At the DFT (PBEsol) level, Si4GeSn3 in R3m (+2% biaxial strain in the (0001) plane, other dimensions held) shows a density of states within about 0.2 eV of the Fermi level of 0.168 states/eV per atom and a mean in-plane stress, positive in tension of 2.541 GPa. At the r2SCAN+rVV10 level, Mo4SSe7 in No. 156 shows a formation energy of -0.53 eV/atom. According to r2SCAN meta-GGA, Mo2TaTi in No. 216 has a bulk modulus of 211 GPa. According to DFT (PBEsol), Ca4RbKCs2Sb4 in No. 107 (-1.5% strain applied along the [100] axis) (remark: without LO-TO splitting) has a highest zone-center phonon of 226 cm-1. At the r2SCAN meta-GGA level, MnCuYGe2 in No. 119 (-0.75% strain applied along the [110] axis) (remark: without LO-TO splitting) shows a highest zone-center phonon of 261 cm-1. At the vdW-DF2 level, PtIr5 in No. 65 shows a density of states within about 0.2 eV of the Fermi level of 1.294 states/eV per atom. According to HSE06 hybrid DFT, KAcSe2 in No. 166 has a calculated smallest direct gap of 3.599 eV. At the DFT (PBEsol) level, NaYO2 in P63/mmc (+2% uniaxial strain along [11-20]) shows an energy relative to the unstrained cell of 3.418 meV/atom and a uniaxial stress, positive in tension of 3.913 GPa. According to r2SCAN meta-GGA, Sc3IrGa2Al3 in P-62m has a density of 5.753 g/cm³, a mean distance to the nearest neighbour of 2.660 Å, a lattice constant a of 6.656 Å, a lattice constant c of 4.118 Å and a mean distance from the Ir site to its 9 nearest neighbours of 2.658 Å. At the HISS+SOC level, TiHgCu2SSe3 in No. 8 shows a calculated band gap of 1.40 eV. At the MN12-SX level, Ag7Ni in No. 225 shows a calculated band gap of 0.00 eV. At the r2SCAN+D3(BJ)-ATM level, TiCsO6Cl in No. 149 shows a volume of 15.3 Å³/atom. According to rVV10, SnZr3STe7 in P3m1 (-1.2% biaxial strain in the (0001) plane) has a volume of 30.6 Å³/atom. According to r2SCAN+rVV10, MnScCsCl6 in No. 149 (remark: doubtful) has a hole mass (harmonic mean over directions) of 5.020 m_e. At the r2SCAN meta-GGA level, BaGeF6 in No. 148 shows a static dielectric constant of 8.1. According to SevenNet-l3i5 (machine-learned potential), VFeInBr6 in No. 149 (remark: not the ground state) has a formation energy of -0.77 eV/atom. At the DFT (PBEsol) level, Ga6PN3Sb2 in No. 8 shows a density of states within about 0.4 eV of the Fermi level of 0.219 states/eV per atom and a highest zone-centre vibration of the computed cell of 655.1 cm⁻¹. At the DFT-LDA level, SnLi2SSe2 in No. 44 shows a hole mass (harmonic mean over directions) of 0.919 m_e. According to r2SCAN+D3(BJ), C2CdN2S2 in P21/c has a calculated smallest direct gap of 3.447 eV. At the optB86b-vdW level, Cd3Co2FeRh3Sc3 in No. 44 (remark: doubtful: it includes the strain energy of another functional's geometry) shows an energy of mixing from ScRhFeCd and ScRhCoCd in the F-43m structure of -7.617 meV/atom. According to r2SCAN meta-GGA, BaSb2O6 in No. 55 has an electron effective mass of 0.29 m_e. At the r2SCAN meta-GGA level, Sn4SiGe3 in No. 25 (+6.75% [001]/[100] shear strain) (remark: without LO-TO splitting) shows a highest zone-center phonon of 351 cm-1. At the HSE06 hybrid DFT level, HgPdTl2F6 in No. 12 shows a calculated smallest direct gap of 3.128 eV. At the M06-2X level, MgC2 in No. 136 (biaxially strained by +0.5% in the (001) plane) shows a calculated band gap of 6.57 eV. According to PET-OMAD-S+D3(BJ) (machine-learned potential), Hg7S6Se in R3m has a shear modulus (Hill average) of 12.11 GPa, a Young's modulus (Hill average) of 34.13 GPa, an elastic constant C11 of 84.13 GPa, an elastic constant C12 of 53.35 GPa, an elastic constant C13 of 48.77 GPa and an elastic constant C33 of 89.45 GPa. At the r2SCAN meta-GGA level, ZnBeSTe in No. 160 (+1.6% strain applied along the [0001] axis) shows a lattice constant a of 3.890 Å, a lattice constant c of 19.71 Å, a density of 4.514 g/cm³, a mean distance to the nearest neighbour of 2.357 Å, a shortest distance from Te to its first shell of neighbours of 2.458 Å and a longest distance from Te to its first shell of neighbours of 2.544 Å. At the r2SCAN+D4 level, Ga2In3P3As2 in No. 44 (biaxially strained by +1% in the (001) plane) shows a calculated band gap of 0.82 eV. At the DFT (PBEsol) level, PdCo2InSb in P3m1 shows a lowest optical phonon at the zone centre (negative if imaginary) of 90.61 cm⁻¹. At the HSE06 hybrid DFT level, C15 Cr2Nb shows a density of states within about 0.2 eV of the Fermi level of 0.571 states/eV per atom. According to PET-OMat-S (machine-learned potential), TiHfSi in No. 129 has an elastic constant C44 of 73.89 GPa and a Poisson's ratio (Hill average) of 0.313. According to vdW-DF, Ru4Nb5Hf3 in No. 139 (+2% strain applied along the [001] axis) has a calculated band gap of 0.00 eV. At the r2SCAN+D3(BJ) level, epsilon-InSe in No. 187 shows a volume of 29.6 Å³/atom.